First-principles data

[DFT (PBE)] TlSr2I5 (space group I4/mcm, no. 140): volume = 41.0 Å³/atom